compound  space group  theory  result
GdBi17Te17Se18S  P1  r²SCAN+rVV10  mass per unit volume 7.16 g/cc; decomposition energy (negative if stable) 63 meV per atom; atomization energy per atom 2.98 eV/atom
SrNd2Os3Si9  Cm  r2SCAN  mass per unit volume 7.35 g/cc; decomposition energy (negative if stable) 52 meV per atom; DOS(EF) 0.35 per eV per atom
Ga₂TaLi  P4/mmm  PBEsol  mass per unit volume 9.28 g/cc; decomposition energy (negative if stable) 121 meV per atom; DOS(EF) 0.22 per eV per atom
Ac2CdAs4  P21  r2SCAN  mass per unit volume 7.35 g/cc; atomization energy per atom 3.85 eV/atom; DOS(EF) 0.065 per eV per atom
Sn₄Cu₄La₃  Immm  r2SCAN  mass per unit volume 7.55 g/cc; decomposition energy (negative if stable) 7 meV per atom; atomization energy per atom 4.26 eV/atom; DOS(EF) 0.25 per eV per atom
HgSrTe₂  I4/mcm  r²SCAN+rVV10  mass per unit volume 7.35 g/cc; decomposition energy (negative if stable) 75 meV per atom; atomization energy per atom 2.95 eV/atom
TiBi₆F₂₂  P1̄  r2SCAN  mass per unit volume 6.69 g/cc; decomposition energy (negative if stable) 36 meV per atom; atomization energy per atom 4.06 eV/atom
Tc₂CuO₈  P1̄  r²SCAN+U+rVV10  mass per unit volume 4.11 g/cc; decomposition energy (negative if stable) -59 meV per atom